Ni5AsTe2 (space group I4/mmm, No. 139) by rVV10 (remark: without LO-TO splitting) => top zone-centre optical mode 262 1/cm
lithium gadolinium oxide (LiGdO2) (space group Pnma, No. 62) by r2SCAN => net spin moment 1.75 μ_B/atom